Simulation summary

Q: What does r2SCAN+rVV10 give for Ag5LaBa2Se6 [C2/m]?
A: The NN Ag–Se separation is 2.53 Å, the NN La–Se separation is 2.99 Å and the NN Ba–Se separation is 3.29 Å.

Task: estimate the r2SCAN+U result for BiMn2O6As [Pnma].
Answer: NN As–O separation 1.68 Å, NN Mn–O separation 2.09 Å and NN Bi–O separation 2.19 Å